rev-vdW-DF2 gives Ni2CuIn5 (Imm2) a mean density of states in a window of roughly ±0.2 eV centred on EF of 0.475 states/eV per atom.